- Ti₄C₃N (space group Pm3̄m), S-for-C substitution (S(C)), 1 in 12: PBEsol (remark: doubtful) substitutional energy 0.13 eV
- In2GaP2Bi (space group P3m1), Sn substituting for Bi, 1 in 4: LAK (remark: doubtful: it includes the strain energy of another functional's geometry) substitutional energy 0.06 eV
- ilmenite-type LiNbO₃ (0001) surface (space group R3̄), 18.9 Å film: PET-OMat-S (machine-learned potential) surface formation energy 0.23 J m-2
- L12 Pd₃Au (111) surface, 9.1 Å film: PBE (remark: doubtful) electronic density of states near the Fermi level (within about 0.2 eV) 1.479 states/eV per atom
- Ta₂Nb₂AsP₃ (space group C2): PBE unit-cell parameter a 4.772 Å, length of lattice vector b 11.49 Å, lattice constant c 4.772 Å, ∠(a, c) of the conventional cell 90.67 degrees
- Mg₅Au (101̄0) surface (space group R32), 9.3 Å film: PBE (remark: doubtful) electronic density of states near the Fermi level (within about 0.2 eV) 0.403 states/eV per atom
- V₂Cl₃Br₃, S-for-Cl substitution (S(Cl)) in a sheet, 16.7% S: LDA+U (remark: doubtful: the cells may differ in a second way, such as a distortion that only some of them made, so their differences needn't come from the stated change) electron affinity χ 6.05 eV
- ZnGeN₂ (112̄0) surface (space group P3m1), 9.6 Å film: PBEsol electron affinity χ 5.17 eV
- BaAuInAs₂ (space group P3m1), neutral vacancy on the Ba sublattice (V(Ba)), 30-atom cell, from the pure elements: SevenNet-l3i5 (machine-learned potential) defect formation energy 3.24 eV
- Si₇C₃Ge₄ (space group R3m): GFN1-xTB (tight binding) electronic density of states near the Fermi level (within about 0.4 eV) 0.100 states/eV per atom
- SnGe2O6 (space group C2): TPSS (remark: doubtful) orientationally averaged effective hole mass (harmonic average) 5.138 m_e
- ThAlPt2 (space group Cmcm): PBEsol V/N 19.7 Å³ per atom